{"formula": "reaction Rh(acac)(cod)(g) + 63/2 O3(g) → Rh(s) + 11 CO2(g) + 2 CO(g) + 63/2 O2(g) + 19/2 H2O(g)", "case": "acac: acetylacetonate, cod: 1,5-cyclooctadiene", "xc": "r2SCAN+rVV10//rev-vdW-DF2", "remark": "this method missed its lab check, putting depositions too far uphill", "reaction energy (electronic) [eV]": -118.54, "free energy change of the reaction at 200 °C, 1 bar of each gas [eV]": -133.49, "free energy change of the reaction at 300 °C, 1 bar of each gas [eV]": -136.67, "free energy change of the reaction at 400 °C, 1 bar of each gas [eV]": -139.77}
{"formula": "deposition of solid Ru from gaseous Ru(PF3)5 and NH3 by Ru(PF3)5 + 10 NH3 → Ru + 5 N2 + 5 PH3 + 15 HF, with all other species gaseous", "xc": "r2SCAN+rVV10//rev-vdW-DF2", "remark": "this method missed its lab check, putting depositions too far uphill", "reaction energy (electronic) [eV]": 20.45, "free energy change of the reaction at 200 °C, 1 bar of each gas [eV]": 8.49, "free energy change of the reaction at 300 °C, 1 bar of each gas [eV]": 6.44, "free energy change of the reaction at 400 °C, 1 bar of each gas [eV]": 4.38}